Within r²SCAN, CoMnTiHf (space group F-43m) is found to have a net magnetization of 0.00 μ_B/atom.

Within r²SCAN, Pd2MnSc (space group Fm-3m) is found to have a net magnetization of 1.13 μ_B/atom.

Li8Cu5O10 (space group Cm) was studied in r²SCAN, where its net magnetization equals 0.00 μ_B/atom.

Within r²SCAN+U, ordered Mg0.75Zn0.25V2O4 (space group C2) is found to have a net magnetization of 0.00 μ_B/atom.

Within r²SCAN+U+rVV10, (NH4)2Fe3(P2O7)2·2H2O (space group P21/c) is found to have a net magnetization of 0.00 μ_B/atom.

FeSb2 (space group Pnnm) was studied in r²SCAN, where its net magnetization equals 0.14 μ_B/atom.

Co2HgCl6 (space group C2/c) was studied in r²SCAN+U+rVV10, where its net magnetization equals 0.00 μ_B/atom.

CaMnO3 (space group I4/mcm) was studied in r²SCAN+U, where its net magnetization equals 0.00 μ_B/atom.

Within r²SCAN+rVV10, Pu3LiCl8 (space group R-3m) is found to have a net magnetization of 1.42 μ_B/atom.

HgCs6Br5 (space group C2/m) was studied in r²SCAN+rVV10, where its net magnetization equals 0.00 μ_B/atom.

Within r²SCAN, AlZnHfSc (space group P4mm) is found to have a net magnetization of 0.04 μ_B/atom.

Within r²SCAN, Pu2PdNaS4 (space group Cmcm) is found to have a net magnetization of 1.13 μ_B/atom.